AgY2ScC [P4/mmm] by PET-MAD-S 1.6 (machine-learned potential) => lowest zone-center optical phonon frequency (negative if imaginary) 73.49 cm⁻¹
CuAl2AsTe2 [I-4m2] by DFT-PBEsol => elastic stiffness coefficient c13 49.35 GPa, elastic stiffness coefficient c33 87.50 GPa, elastic stiffness coefficient c44 37.55 GPa, Poisson's ratio (Voigt–Reuss–Hill average) 0.300, longitudinal sound speed in the polycrystalline material 4.554 km/s, vt (polycrystal) 2.435 km/s